First-principles data

CdGe3C2 (P3m1, trigonal), at 5 gigapascals / DFT-r2SCAN / density of states within about 0.2 eV of the Fermi level 0.253 states/eV per atom